Calculated properties

compound; space group; method; directionally averaged hole effective mass (harmonic mean) [m_e]; Voigt–Reuss–Hill shear modulus [GPa]; E_Hill [GPa]; elastic constant C11 [GPa]; elastic constant C12 [GPa]
Li4SSe; P4/mmm; DFT (LDA); 0.636; 31.73; 76.19; 85.66; 18.68